Simulation summary

Within r2SCAN+U, TaV2O6 [Amm2] is found to have an energy separation between the spin-up and spin-down valence band maxima of 1.70 eV and a spin splitting between the conduction band edges of 0.96 eV.
Within r2SCAN+rVV10, C6H12Cl2CuN4O4 [P2_1/c] is found to have an energy separation between the spin-up and spin-down valence band maxima of 0.37 eV and a spin splitting between the conduction band edges of 2.31 eV.
NaScVCl6 [P-31c] was studied in r2SCAN+U, where its energy separation between the spin-up and spin-down valence band maxima equals 2.24 eV and its spin splitting between the conduction band edges equals 0.04 eV.
Within r2SCAN+U, Na3SmMn3O3(AsO4)3 [P6_3/m] is found to have an energy separation between the spin-up and spin-down valence band maxima of 1.41 eV and a spin splitting between the conduction band edges of 1.47 eV.